DFT results

Q: What does r²SCAN give for tetragonal Fe$_{4}$Ta$_{5}$P$_{4}$ [I4/m]?
A: The magnetic moment is 0.00 Bohr magnetons per atom.

Task: estimate the r²SCAN+rVV10 result for NaRuH2Cl8 [C2/m].
Answer: magnetic moment 0.00 Bohr magnetons per atom

Task: estimate the r²SCAN result for tetragonal CuTiHf$_{4}$ [P4/mmm].
Answer: magnetic moment 0.00 Bohr magnetons per atom

Q: What does r²SCAN give for Ce2OsPt3Si4 [P-4m2]?
A: The magnetic moment is 0.00 Bohr magnetons per atom.

Task: estimate the r²SCAN+rVV10 result for C5H3N2S2 [P21].
Answer: magnetic moment 0.00 Bohr magnetons per atom

Task: estimate the r²SCAN+U result for monoclinic CoLaF$_{5}$ [C2/c].
Answer: magnetic moment 0.00 Bohr magnetons per atom

Q: What does r²SCAN+rVV10 give for C13H12MnN8 [P-1]?
A: The magnetic moment is 0.00 Bohr magnetons per atom.

Task: estimate the r²SCAN+rVV10 result for rhombohedral PuHIBr [R3m].
Answer: magnetic moment 0.00 Bohr magnetons per atom

Task: estimate the r²SCAN+rVV10 result for antifluorite potassium hexabromoiridate(IV).
Answer: magnetic moment 0.11 Bohr magnetons per atom

Task: estimate the r²SCAN result for CaPdNpO6 [P-31c].
Answer: magnetic moment 0.11 Bohr magnetons per atom

Q: What does r²SCAN give for trigonal RbNpP$_{2}$O$_{8}$ [P$\bar{3}$]?
A: The magnetic moment is 0.17 Bohr magnetons per atom.

Task: estimate the r²SCAN+U result for rhombohedral MnMg$_{2}$BiO$_{6}$ [R3].
Answer: magnetic moment 0.20 Bohr magnetons per atom